Ni3PdSi4 (Pm, No. 6) by LDA => density of states within about 0.2 eV of the Fermi energy 0.285 states/eV per atom
Co2NiCu (Pmm2, No. 25), -3.6% biaxial strain in the (001) plane, other dimensions held by GGA-PBEsol => density of states within about 0.2 eV of the Fermi energy 1.003 states/eV per atom, Fermi velocity averaged over the Fermi surface 2.583 10⁵ m/s, spin polarization near the Fermi level -68.04 %, maximum atom-resolved spin moment 1.514 Bohr magnetons, E_strained − E_unstrained 47.01 meV/atom, direction-averaged in-plane stress σ_ip (positive for tension) -21.38 GPa
Nb6PtAu (Pm-3, No. 200), -2.4% biaxial strain in the (001) plane by rSCAN => density of states within about 0.2 eV of the Fermi energy 1.137 states/eV per atom
Cu6Ir3Pt (P-6m2, No. 187) by r2SCAN+SOC => density of states within about 0.2 eV of the Fermi energy 0.835 states/eV per atom
NiCuIn3 (P3m1, No. 156), -0.5% uniaxial strain along [1-100] by GGA-PBEsol => density of states within about 0.2 eV of the Fermi energy 0.226 states/eV per atom, E_strained − E_unstrained 0.163 meV/atom, axial stress under uniaxial loading (tensile positive) -0.501 GPa
InGaNAs (R3m) by AM05 => density of states within about 0.2 eV of the Fermi energy 0.092 states/eV per atom
AuCu2Sn (Amm2, No. 38), +0.5% biaxial strain in the (001) plane by GGA-PBE => density of states within about 0.2 eV of the Fermi energy 0.289 states/eV per atom, E_strained − E_unstrained -0.048 meV/atom, direction-averaged in-plane stress σ_ip (positive for tension) 0.211 GPa
CoNi2Cu (P2/m), -3.6% biaxial strain in the (010) plane by LAK => density of states within about 0.2 eV of the Fermi energy 0.726 states/eV per atom, Fermi velocity averaged over the Fermi surface 3.498 10⁵ m/s, spin polarization near the Fermi level -66.53 %, maximum atom-resolved spin moment 1.948 Bohr magnetons
TiMo2Al (Fm-3m), on the lattice of TiRu2Al by GGA-PBEsol => density of states within about 0.2 eV of the Fermi energy 1.256 states/eV per atom, Fermi velocity averaged over the Fermi surface 3.493 10⁵ m/s
Eu3FeO (Pm-3m, No. 221), -3% biaxial strain in the (110) plane, other dimensions held by GGA-PBE (remark: doubtful) => density of states within about 0.2 eV of the Fermi energy 2.244 states/eV per atom, spin polarization near the Fermi level 37.65 %
L12 Nb3Si by LDA => density of states within about 0.2 eV of the Fermi energy 1.003 states/eV per atom, Fermi velocity averaged over the Fermi surface 3.451 10⁵ m/s
WVO4 (Cmmm, No. 65) by LDA => density of states within about 0.2 eV of the Fermi energy 0.651 states/eV per atom, spin polarization near the Fermi level 18.29 %, maximum atom-resolved spin moment 1.067 Bohr magnetons
ordered VS0.5Se1.5 (P3m1, No. 156), +2% biaxial strain in the (0001) plane by optB86b-vdW => density of states within about 0.2 eV of the Fermi energy 0.437 states/eV per atom, spin polarization near the Fermi level -42.34 %, maximum atom-resolved spin moment 0.863 Bohr magnetons
V2WNb2C5 (R-3m, No. 166), +2% biaxial strain in the (0001) plane by LDA => density of states within about 0.2 eV of the Fermi energy 0.519 states/eV per atom
Zr2TiN3 (P-3m1), -0.5% biaxial strain in the (0001) plane by GGA-PBEsol => density of states within about 0.2 eV of the Fermi energy 0.340 states/eV per atom, E_strained − E_unstrained 0.792 meV/atom, direction-averaged in-plane stress σ_ip (positive for tension) -2.270 GPa
ordered Hf0.25Ti0.75Si (Pm, No. 6), +3% biaxial strain in the (001) plane, other dimensions held by r²SCAN => density of states within about 0.2 eV of the Fermi energy 0.294 states/eV per atom, E_strained − E_unstrained 29.54 meV/atom, direction-averaged in-plane stress σ_ip (positive for tension) 9.954 GPa
V2N (P-31m, No. 162), on the lattice of Ta2N by PW91 => density of states within about 0.2 eV of the Fermi energy 0.929 states/eV per atom
AuAgSn8 (C222, No. 21) by GGA-PBEsol => density of states within about 0.2 eV of the Fermi energy 0.461 states/eV per atom
ThCr2Si2-type BaPd2As2 (I4/mmm, No. 139) by r²SCAN => density of states within about 0.2 eV of the Fermi energy 0.437 states/eV per atom
OsIrTe4 (P2/m, No. 10) by r²SCAN => density of states within about 0.2 eV of the Fermi energy 0.827 states/eV per atom
VTiCN (P4/mmm, No. 123), +2% uniaxial strain along [001] by GGA-PBEsol => density of states within about 0.2 eV of the Fermi energy 0.544 states/eV per atom, Fermi velocity averaged over the Fermi surface 4.824 10⁵ m/s, axial stress under uniaxial loading (tensile positive) 11.19 GPa
Ta2V3CN4 (I4/mmm) by GGA-PBE => density of states within about 0.2 eV of the Fermi energy 0.650 states/eV per atom
ZrCo2 (Fd-3m), +1.5% biaxial strain in the (001) plane, other dimensions held by GGA-PBEsol => density of states within about 0.2 eV of the Fermi energy 1.304 states/eV per atom, E_strained − E_unstrained 8.034 meV/atom, direction-averaged in-plane stress σ_ip (positive for tension) 6.533 GPa
Nb2Mo3Co3 (Amm2, No. 38) by GGA-PBE => density of states within about 0.2 eV of the Fermi energy 1.275 states/eV per atom
K2WCl6 (Fm-3m, No. 225) by LDA => density of states within about 0.2 eV of the Fermi energy 1.086 states/eV per atom
MnBiTe3 (C2/m), +4.5% shear strain between [001] and [010] by rev-vdW-DF2 (remark: doubtful) => density of states within about 0.2 eV of the Fermi energy 0.271 states/eV per atom
NiCoB2 (P21/m, No. 11), -0.5% uniaxial strain along [100] by vdW-DF => density of states within about 0.2 eV of the Fermi energy 0.491 states/eV per atom
ordered Sn2.5Ge0.5C2 (R3m, No. 160), at 20 GPa by rev-vdW-DF2 => density of states within about 0.2 eV of the Fermi energy 0.177 states/eV per atom
SrInVO4 (I4mm, No. 107), at 5 GPa by r²SCAN (remark: doubtful: a missing or small moment may come from starting with too little spin, or none) => density of states within about 0.2 eV of the Fermi energy 0.360 states/eV per atom
CuCo (P3m1, No. 156), on the lattice of RhCo by LDA => density of states within about 0.2 eV of the Fermi energy 0.646 states/eV per atom, Fermi velocity averaged over the Fermi surface 4.136 10⁵ m/s, spin polarization near the Fermi level -46.22 %, maximum atom-resolved spin moment 1.685 Bohr magnetons
TiNbAlC (P-6m2), -0.8% biaxial strain in the (0001) plane by GGA-PBEsol => density of states within about 0.2 eV of the Fermi energy 0.336 states/eV per atom, E_strained − E_unstrained 2.302 meV/atom, direction-averaged in-plane stress σ_ip (positive for tension) -3.030 GPa
L10 NiZn (P4/mmm), +0.5% uniaxial strain along [110] by GGA-PBEsol => density of states within about 0.2 eV of the Fermi energy 0.316 states/eV per atom